{"formula": "TiHfWS6", "sg": "P312, No. 149", "xc": "r2SCAN meta-GGA", "remark": "doubtful: it includes the strain energy of another functional's geometry", "alloy formation enthalpy from the P-31m parent compounds WTi2S6 and WHf2S6 [meV per atom]": -0.334}